Calculated properties

Crystal	System	Theory	Remark	Result
bare monoclinic WO3(001)	reaction SiMe3(NMe2) → SiMe3* + NMe2* (dissociative adsorption), 1.08 nm² surface cell	rev-vdW-DF2//r²SCAN+rVV10	not checked against measurements; a structure isn't fully relaxed	reaction energy (from the separated reactants to the product) -0.67 eV
amorphous In-Ga-Zn oxide (In:Ga:Zn = 1:3:6)	Zn atom (neighbours O at 1.94, 2.04, 2.06 and 2.16 Å; nearest metal Ga at 3.02 Å; 4.23 Å from the defect) at an O vacancy (charge +1; the missing O was bonded to 1 Ga and 2 Zn; nearest metals Ga at 1.6 Å, Zn at 1.7 Å, Zn at 2.6 Å, Ga at 3.0 Å and Zn at 3.7 Å)	DFT (r2SCAN)	not checked against measurements; a learned potential made the glass; the isotropic part lacks core polarization; this form is never the stable one in HSE06	isotropic ⁶⁷Zn hyperfine coupling 2.4 MHz; principal ⁶⁷Zn hyperfine value (smallest in size) 1.8 MHz; principal ⁶⁷Zn hyperfine value (middle in size) 2.6 MHz; principal ⁶⁷Zn hyperfine value (largest in size) 3.0 MHz